We ran r²SCAN+D4 on the (01-12) face of Ga2 I6 Zr1 [No. 148] and found that its E_surf is 0.1 J/m^2.

We ran DFT-r2SCAN on the (0001) face of Ba8 Hf1 O48 Pt7 Te8 [No. 149] and found that its E_surf is 0.9 J/m^2.